Simulation summary

R-3m KNdS2(10-14) on I-42d CuInSe2(110) was studied in r2SCAN+rVV10 with HSE06 band edges (remark: 4f levels left out), where its valence-band edge of KNdS₂ above that of CuInSe₂ equals -1.39 eV and its conduction-band edge of KNdS₂ above that of CuInSe₂ equals 0.944 eV.
Within r2SCAN+rVV10 with HSE06 band edges, PdF₄(110) (Fdd2)/CuInSe₂(101) (I4̄2d) is found to have a valence-band edge of PdF₄ above that of CuInSe₂ of -1.06 eV and a conduction-band edge of PdF₄ above that of CuInSe₂ of 1.15 eV.
Within r2SCAN+rVV10 with HSE06 band edges, Sc₂O₃(110) (Ia3̄)/Na₂Se(110) (Fm3̄m) is found to have a valence-band edge of Sc₂O₃ above that of Na₂Se of -1.70 eV and a conduction-band edge of Sc₂O₃ above that of Na₂Se of 1.04 eV.
Within r2SCAN+rVV10 with HSE06 band edges, RbI(100) (Fm3̄m)/InP(100) (F4̄3m), fit 2 is found to have a valence-band edge of RbI above that of InP of -1.92 eV and a conduction-band edge of RbI above that of InP of 1.30 eV.
Within r2SCAN+rVV10 with HSE06 band edges, P2/c InNbO4(010) on Fm-3m BaS(100) is found to have a valence-band edge of InNbO₄ above that of BaS of -2.30 eV and a conduction-band edge of InNbO₄ above that of BaS of -0.494 eV.
Within r2SCAN+rVV10 with HSE06 band edges, InN(0001)A (P6₃mc)/ZnAl₂S₄(111) (Fd3̄m) is found to have a valence-band edge of InN above that of ZnAl₂S₄ of 0.0724 eV and a conduction-band edge of InN above that of ZnAl₂S₄ of -2.66 eV.
Within r2SCAN+rVV10 with HSE06 band edges, HfO₂(111) (Fm3̄m)/GeS(100) (Pnma) is found to have a valence-band edge of HfO₂ above that of GeS of -2.76 eV and a conduction-band edge of HfO₂ above that of GeS of 0.984 eV.
Within r2SCAN+rVV10 with HSE06 band edges, Fm-3m NaF(100) on Cmc21 Si2N2O(110) is found to have a valence-band edge of NaF above that of Si₂N₂O of -3.07 eV and a conduction-band edge of NaF above that of Si₂N₂O of -0.885 eV.
Within r2SCAN+rVV10 with HSE06 band edges, La₄Ti₃O₁₂(0001) (R3̄)/MgF₂(101) (P4₂/mnm), fit 2 is found to have a valence-band edge of La₄Ti₃O₁₂ above that of MgF₂ of 3.87 eV and a conduction-band edge of La₄Ti₃O₁₂ above that of MgF₂ of -1.26 eV.
Bi₂GeTe₄(0001) (R3̄m)/La₂O₃(0001) (P3̄m1) was studied in r2SCAN+rVV10 with HSE06 band edges, where its valence-band edge of Bi₂GeTe₄ above that of La₂O₃ equals 1.16 eV and its conduction-band edge of Bi₂GeTe₄ above that of La₂O₃ equals -3.77 eV.
Within r2SCAN+rVV10 with HSE06 band edges, Cu₃TaTe₄(100) (P4̄3m)/BaSnO₃(100) (Pm3̄m) is found to have a valence-band edge of Cu₃TaTe₄ above that of BaSnO₃ of 1.23 eV and a conduction-band edge of Cu₃TaTe₄ above that of BaSnO₃ of 0.276 eV.
Within r2SCAN+rVV10 with HSE06 band edges, AgBr(110) (Fm3̄m)/GaAs(110) (F4̄3m), fit 2 is found to have a valence-band edge of AgBr above that of GaAs of -1.12 eV and a conduction-band edge of AgBr above that of GaAs of -0.478 eV.
Fd-3m Si(110) on Ia-3 Gd2O3(110) was studied in r2SCAN+rVV10 with HSE06 band edges (remark: 4f levels left out), where its valence-band edge of Si above that of Gd₂O₃ equals 3.71 eV and its conduction-band edge of Si above that of Gd₂O₃ equals -0.563 eV. In experiments on the interface of Si with Gd2O3, the valence band offset is 2.2 eV (Si's edge is the higher, film, XPS) and the conduction band offset is 3.1 eV (Gd2O3's edge is the higher, film, XPS).
Within r2SCAN+rVV10 with HSE06 band edges, MgF₂(110) (P4₂/mnm)/C(110) (Fd3̄m), fit 3 is found to have a valence-band edge of MgF₂ above that of C of -4.41 eV.
SrCaGe(001) (Pnma)/InP(111)B (F4̄3m) was studied in r2SCAN+rVV10 with HSE06 band edges, where its valence-band edge of SrCaGe above that of InP equals 0.876 eV and its conduction-band edge of SrCaGe above that of InP equals 0.350 eV.
Within r2SCAN+rVV10 with HSE06 band edges, Xe(100) (Fm3̄m)/Ge(110) (Fd3̄m), fit 2 is found to have a valence-band edge of Xe above that of Ge of -3.60 eV and a conduction-band edge of Xe above that of Ge of 2.70 eV.